formula & symmetry & theory & result \\
\hline
Al$_2$VO$_5$ & #63 & r2SCAN+U with the gap of HSE06, with independent particles & film extinction coefficient at 193 nm 0.48; thin-film refractive index (n) at λ = 193 nm 2.01 \\
MgPdO$_3$ & #161 & r2SCAN with the gap of HSE06, with independent particles & film extinction coefficient at 193 nm 1.75; thin-film refractive index (n) at λ = 193 nm 0.79 \\
Bi5Pd2Ge3Sb5O30 & C2 & r2SCAN+rVV10 with the gap of HSE06, with independent particles & film extinction coefficient at 193 nm 1.17; thin-film refractive index (n) at λ = 193 nm 2.19 \\
BaThIr4Ge4 & P4/mmm & r2SCAN, with independent particles & film extinction coefficient at 193 nm 1.89; thin-film refractive index (n) at λ = 193 nm 1.99; absorber thickness for OD = 3 at λ = 193 nm 56 nm \\
Ga$_2$Al$_3$SI$_9$ & #2 & r2SCAN with the gap of HSE06, with independent particles & film extinction coefficient at 193 nm 1.19; thin-film refractive index (n) at λ = 193 nm 2.26 \\
LaRuSn$_3$ & #223 & r2SCAN, with independent particles & film extinction coefficient at 193 nm 2.34; thin-film refractive index (n) at λ = 193 nm 1.20; absorber thickness for OD = 3 at λ = 193 nm 47 nm \\
Na$_3$Te$_2$Br & #167 & r2SCAN+rVV10 with the gap of HSE06, with independent particles & film extinction coefficient at 193 nm 1.54; thin-film refractive index (n) at λ = 193 nm 1.99 \\
delta-AuSn & - & r2SCAN, with independent particles & film extinction coefficient at 193 nm 1.75; thin-film refractive index (n) at λ = 193 nm 0.95 \\
ReB3 & P63/mmc & r2SCAN, with independent particles & film extinction coefficient at 193 nm 1.97; thin-film refractive index (n) at λ = 193 nm 2.27 \\
delafossite CoPdO2 & R-3m & r2SCAN, with independent particles & film extinction coefficient at 193 nm 1.54; thin-film refractive index (n) at λ = 193 nm 1.67; absorber thickness for OD = 3 at λ = 193 nm 70 nm \\
HfReB$_4$ & #55 & r2SCAN, with independent particles & film extinction coefficient at 193 nm 1.99; thin-film refractive index (n) at λ = 193 nm 2.28; absorber thickness for OD = 3 at λ = 193 nm 52 nm \\
RbBa$_4$Zr$_4$N$_8$F & #139 & r2SCAN with the gap of HSE06, with independent particles & film extinction coefficient at 193 nm 1.20; thin-film refractive index (n) at λ = 193 nm 2.29 \\
NaSrCaGeN$_3$ & #15 & r2SCAN with the gap of HSE06, with independent particles & film extinction coefficient at 193 nm 1.33; thin-film refractive index (n) at λ = 193 nm 2.38 \\
Y$_2$Ag$_7$O$_2$Br$_7$Cl$_2$ & #139 & r2SCAN with the gap of HSE06, with independent particles & film extinction coefficient at 193 nm 1.26; thin-film refractive index (n) at λ = 193 nm 1.96 \\
NiTi$_2$O$_5$ & #63 & r2SCAN with the gap of HSE06, with independent particles & film extinction coefficient at 193 nm 1.01; thin-film refractive index (n) at λ = 193 nm 2.64 \\
Sb$_2$O$_2$BrF & #2 & r2SCAN+rVV10 with the gap of HSE06, with independent particles & film extinction coefficient at 193 nm 1.26; thin-film refractive index (n) at λ = 193 nm 2.07 \\